## thulium nickel carbide TmNiC<sub>2</sub> in Amm2, no. 38
r²SCAN results
interband ε2 (0.5 eV): 3.3
interband ε2 (0.75 eV): 5.7
interband ε2 (1 eV): 5.6
interband ε2 (1.25 eV): 6.5
interband ε2 (1.5 eV): 8.6
interband ε2 (2 eV): 15

## Sr-Ca-Mg compound SrCa<sub>2</sub>Mg<sub>2</sub> in P4/mbm, no. 127
r²SCAN results
interband ε2 (3 eV): 3.9
interband ε2 (5 eV): 2.3

## Hf2ZrP in Cmcm
r²SCAN results
interband ε2 (3 eV): 16
interband ε2 (5 eV): 10

## Ca-Mg-In compound Ca<sub>2</sub>Mg<sub>6</sub>In<sub>3</sub> in P-62m, no. 189
r²SCAN results
interband ε2 (3 eV): 9.7
interband ε2 (5 eV): 2.5

## GeSeTh<sub>2</sub> in R-3m, no. 166
r²SCAN+rVV10 results
interband ε2 (0.5 eV): 27
interband ε2 (0.75 eV): 11
interband ε2 (1 eV): 5.5
interband ε2 (1.25 eV): 3.4
interband ε2 (1.5 eV): 3.7
interband ε2 (2 eV): 7.7

## Cu-Ag-Ga compound Cu<sub>2</sub>AgGa<sub>8</sub> in C2/m, no. 12
r²SCAN results
interband ε2 (0.5 eV): 187
interband ε2 (0.75 eV): 117
interband ε2 (1 eV): 72
interband ε2 (1.25 eV): 51
interband ε2 (1.5 eV): 41
interband ε2 (2 eV): 28

## barium gold silicide Ba<sub>2</sub>Au<sub>3</sub>Si in Pmm2, no. 25
r²SCAN results
interband ε2 (3 eV): 6.5
interband ε2 (5 eV): 6.7

## nickel ruthenium zinc germanide NiRuZnGe in Pmmm, no. 47
r²SCAN results
interband ε2 (0.5 eV): 22
interband ε2 (0.75 eV): 19
interband ε2 (1 eV): 23
interband ε2 (1.25 eV): 26
interband ε2 (1.5 eV): 29
interband ε2 (2 eV): 20

## tantalum copper silicide Ta<sub>5</sub>Cu<sub>4</sub>Si<sub>4</sub> in I4/m, no. 87
r²SCAN results
interband ε2 (3 eV): 15
interband ε2 (5 eV): 12

## yttrium palladium antimonide YPdSb in P6<sub>3</sub>mc, no. 186
r²SCAN results
interband ε2 (3 eV): 15
interband ε2 (5 eV): 10

## NSSc<sub>2</sub> in P6<sub>3</sub>/mmc, no. 194
r²SCAN results
interband ε2 (3 eV): 4.5
interband ε2 (5 eV): 7.0

## barium yttrium sulfide Ba<sub>5</sub>YS<sub>6</sub> in C2/m, no. 12
r²SCAN+rVV10 results
interband ε2 (0.5 eV): 4.9
interband ε2 (0.75 eV): 0.96
interband ε2 (1 eV): 0.41
interband ε2 (1.25 eV): 0.22
interband ε2 (1.5 eV): 0.12
interband ε2 (2 eV): 0.07

## Y2RuSi2 in P4/mbm
r²SCAN results
interband ε2 (3 eV): 11
interband ε2 (5 eV): 9.1

## Sc-Ru-Al compound ScRu<sub>6</sub>Al<sub>5</sub> in Immm, no. 71
r²SCAN results
interband ε2 (0.5 eV): 97
interband ε2 (0.75 eV): 40
interband ε2 (1 eV): 21
interband ε2 (1.25 eV): 12
interband ε2 (1.5 eV): 7.7
interband ε2 (2 eV): 5.3

## Li-La-Tl compound LiLaTl<sub>2</sub> in Fm-3m, no. 225
r²SCAN results
interband ε2 (3 eV): 8.5
interband ε2 (5 eV): 3.0

## La-Mg-Ag compound LaMg<sub>9</sub>Ag<sub>3</sub> in C2/m, no. 12
r²SCAN results
interband ε2 (3 eV): 9.0
interband ε2 (5 eV): 2.3

## copper silicide Cu<sub>3</sub>Si in C2/m, no. 12
r²SCAN results
interband ε2 (3 eV): 11
interband ε2 (5 eV): 7.5

## gold scandium telluride AuScTe<sub>2</sub> in Amm2, no. 38
r²SCAN+rVV10 results
interband ε2 (3 eV): 12
interband ε2 (5 eV): 6.9

## strontium silver nitride Sr<sub>5</sub>Ag<sub>2</sub>N in Fmmm, no. 69
r²SCAN+rVV10 results
interband ε2 (3 eV): 6.0
interband ε2 (5 eV): 2.3

## Dy5Si3C in P63/mcm
r²SCAN results
interband ε2 (0.5 eV): 28
interband ε2 (0.75 eV): 18
interband ε2 (1 eV): 29
interband ε2 (1.25 eV): 23
interband ε2 (1.5 eV): 14
interband ε2 (2 eV): 14

## scandium ruthenium silicide Sc<sub>3</sub>Ru<sub>2</sub>Si<sub>3</sub> in Cmcm, no. 63
r²SCAN results
interband ε2 (0.5 eV): 25
interband ε2 (0.75 eV): 33
interband ε2 (1 eV): 35
interband ε2 (1.25 eV): 29
interband ε2 (1.5 eV): 22
interband ε2 (2 eV): 14

## strontium iridium silicide SrIr<sub>3</sub>Si<sub>2</sub> in Imma, no. 74
r²SCAN results
interband ε2 (3 eV): 11
interband ε2 (5 eV): 6.0

## Sr-Cu-In compound SrCuIn in P2<sub>1</sub>/m, no. 11
r²SCAN results
interband ε2 (3 eV): 8.8
interband ε2 (5 eV): 3.8

## Zr-Ir-Cu-Al compound Zr<sub>3</sub>Ir<sub>2</sub>CuAl<sub>3</sub> in P-62m, no. 189
r²SCAN results
interband ε2 (0.5 eV): 15
interband ε2 (0.75 eV): 36
interband ε2 (1 eV): 41
interband ε2 (1.25 eV): 39
interband ε2 (1.5 eV): 38
interband ε2 (2 eV): 24

## Pt6Zn5In in Immm
r²SCAN results
interband ε2 (3 eV): 10
interband ε2 (5 eV): 6.5

## Rh3IrPt4 in I4/mmm
r²SCAN results
interband ε2 (0.5 eV): 124
interband ε2 (0.75 eV): 70
interband ε2 (1 eV): 53
interband ε2 (1.25 eV): 43
interband ε2 (1.5 eV): 38
interband ε2 (2 eV): 25

## Ba2Pt6GaSb in C2/m
r²SCAN results
interband ε2 (0.5 eV): 42
interband ε2 (0.75 eV): 31
interband ε2 (1 eV): 28
interband ε2 (1.25 eV): 23
interband ε2 (1.5 eV): 21
interband ε2 (2 eV): 20

## Y-Co-Ga compound YCo<sub>2</sub>Ga in R-3m, no. 166
r²SCAN results
interband ε2 (3 eV): 8.1
interband ε2 (5 eV): 6.8

## Ga2Al3 in R-3m
r²SCAN results
interband ε2 (3 eV): 5.1
interband ε2 (5 eV): 1.1

## calcium palladium zinc arsenide Ca<sub>3</sub>Pd<sub>2</sub>Zn<sub>2</sub>As<sub>4</sub> in P-3m1, no. 164
r²SCAN results
interband ε2 (3 eV): 11
interband ε2 (5 eV): 7.5

## Au-Sn compound Au<sub>3</sub>Sn<sub>4</sub> in C2/m, no. 12
r²SCAN results
interband ε2 (0.5 eV): 91
interband ε2 (0.75 eV): 73
interband ε2 (1 eV): 58
interband ε2 (1.25 eV): 44
interband ε2 (1.5 eV): 37
interband ε2 (2 eV): 24

## Hf-Ti compound HfTi in Cmcm, no. 63
r²SCAN results
interband ε2 (0.5 eV): 40
interband ε2 (0.75 eV): 41
interband ε2 (1 eV): 41
interband ε2 (1.25 eV): 36
interband ε2 (1.5 eV): 35
interband ε2 (2 eV): 27